crystal	space group	system	functional	remark	result
(OH + H)/Si(100)-(2×1) with one pair on every dimer and all pairs oriented alike along the row	-	band of the symmetric Si-C stretch of CH3 bonded to Si (mixed with the symmetric Si-O stretch of O bonded to two Si; rock of CH3 bonded to Si; one mode per cell) at the reacting site after the step O-H* + SiMe3(NMe2) → O-SiMe3* + HNMe2, cell area 1.2 nm²	PBEsol	the product may have lower forms	harmonic normal-mode frequency 638 1/cm
β-Si3N4(0001) with 6.0 Cl and 6.0 NH per nm²	-	band of the N-H stretch of weakly hydrogen-bonded NH bonded to two Si (9 modes per cell), cell area 1.5 nm²	r2SCAN+rVV10	such values missed their lab check in r2SCAN+rVV10	intensity-weighted average harmonic wavenumber 3519 1/cm; harmonic frequency with H replaced by D 2571 1/cm
α-cristobalite SiO2(101) with 4.9 single silanols per nm²	-	band of the antisymmetric C-H stretch of CH2 bonded to two C (mixed with the antisymmetric C-H stretch of CH2 bonded to C and Si; one mode per cell) at the reacting site after the step O-H* + Si(nPr)Cl3 → O-Si(nPr)Cl2* + HCl, 1.6 nm² cell	rev-vdW-DF2	such values missed their lab check in r2SCAN+rVV10; the product may have lower forms	harmonic normal-mode frequency 2978 1/cm
monoclinic HfO2	-	carbon-carbon pair (C(O)–C(O)), charge -2, at a 4-fold site of O and a 3-fold site of O, C1 symmetry, local vibrational mode: the 2nd highest of 2	HSE06 at r2SCAN's lattice	its lab check passed, but had no case like this; may lie within the host's longitudinal optical band	mode frequency (harmonic) 837 1/cm
hydroxyl-terminated α-Al2O3(0001) (15.3 μ-OH/nm²)	-	band of the O-H stretch of OH bonded to two Al (the higher in wavenumber of 2 such; 2 modes per cell) at the reacting site before the step O-H* + MoOCl4 → O-MoOCl3* + HCl, cell area 1.4 nm²	r2SCAN+rVV10	such values missed their lab check in r2SCAN+rVV10	intensity-weighted average harmonic wavenumber 3865 1/cm; anharmonic frequency (Morse estimate) 3678 1/cm; harmonic frequency with H replaced by D 2813 1/cm
hexagonal GaN	-	tin-hydrogen pair (Sn(Ga)–H(i)), charge 0, Cs symmetry, local vibrational mode: the highest of 3, mainly a stretch of Sn-H	HSE06 at r2SCAN's lattice	-	harmonic frequency calculated in the 72-atom host supercell with one k-point 1711 1/cm
monoclinic O2Zr	-	carbon-magnesium pair (C(O)–Mg(Zr)), charge +2, at a 3-fold site of O, C1 symmetry, local vibrational mode: the highest of 3, mainly a stretch of O-C	r2SCAN	its lab check passed, but had no case like this	mode frequency (harmonic) 1293 1/cm; harmonic LVM frequency (defect carbon as ¹³C instead of ¹²C) 1263 1/cm; harmonic frequency ω with an O atom 1.30 Å away from the defect's C labeled as ¹⁸O instead of ¹⁶O 1268 1/cm
4H-CSi	-	magnesium-nitrogen pair (Mg(Si)–N(C)), 4H polytype, charge -1, Cs symmetry, local vibrational mode: the 2nd highest of 2, in a phonon gap	HSE06 at r2SCAN's lattice	its lab check passed, but had no case like this	mode frequency (harmonic) 718 1/cm
(OH + H)/Ge(100)-(2×1) with one pair on every dimer and all pairs oriented alike along the row	-	gain peak (mostly the rock of CH3 bonded to N; the higher in wavenumber of 2 such) in the infrared difference spectrum (after less before, reacting groups only, field normal to the surface, 20 cm-1 line width) of the step O-H* + Hf(NMe2)4 → O-Hf(NMe2)3* + HNMe2, cell area 1.3 nm²	r2SCAN+rVV10	the product may have lower forms	harmonic normal-mode frequency 1282 1/cm
wurtzite BeO	P63mc	B on Be's site next to interstitial H, charge -2, C1 symmetry, local vibrational mode: the highest of 3, mainly a stretch of B-H	HSE06 at r2SCAN's lattice	-	mode frequency (harmonic) 3003 1/cm
wurtzite OZn	-	nitrogen-hydrogen pair (N(O)–H(i)), charge 0, Cs symmetry, local vibrational mode: the 2nd highest of 3, a bend or wag of H across its bond to N	RPBE at r2SCAN's lattice	-	mode frequency (harmonic) 801 1/cm
HfZrO4	Pc	C on O's site next to Sr on Hf's site, polar orthorhombic phase, Hf and Zr in alternate (001) planes, charge +4, at a 3-fold site of O, C1 symmetry, local vibrational mode: the 2nd highest of 5	PBEsol at r2SCAN's lattice	its lab check passed, but had no case like this; the structure changed as it relaxed	mode frequency (harmonic) 1426 1/cm
gaseous WOI2⁻	-	doublet, anion of: diiodooxotungsten	ωB97X-D3(BJ)	-	harmonic frequency 1 of 6 (lowest to highest) 49 1/cm; harmonic frequency 2 of 6 (lowest to highest) 100 1/cm; harmonic frequency 3 of 6 (lowest to highest) 164 1/cm; harmonic frequency 4 of 6 (lowest to highest) 175 1/cm; harmonic frequency 5 of 6 (lowest to highest) 245 1/cm; harmonic frequency 6 of 6 (lowest to highest) 1051 1/cm